Calculated properties

r2SCAN on r2SCAN+rVV10 geometries run on uncovered (110) face of molybdenum, surface Mo atom (bonded to 10 Mo, and to N of the adsorbate; 0.1 Å above the adsorbate-free surface's top heavy atom) beside the adsorbed product of the step NMe2* → MeN=CH2* + H* (earlier: NMe2 is adsorbed alone), coverage 0.89 per nm² (remark: the product may have lower forms) finished: Bader effective charge of molybdenum in the ground state = 0.25 e, Bader charge of Mo with the core hole (hole charge included) = -0.19 e